Within rev-vdW-DF2, a nanosheet of GeSb2Te4 [R3m, #160] (1L nanosheet) (remark: doubtful) is found to have an IP of 5.32 eV.

Mg3Zn2HgO6(100) surface [C2, #5] (14.7 Å slab) was studied in PBE0+D4, where its IP equals 7.30 eV.

Mg6SiSn2(001) surface [Immm, #71] (21.0 Å slab) was studied in TPSS, where its IP equals 3.89 eV.

Within HSE06@PBE, a nanosheet of ordered Sb2S2.5Se0.5 [Cm, #8] (2 layers thick) (remark: doubtful) is found to have an IP of 5.38 eV.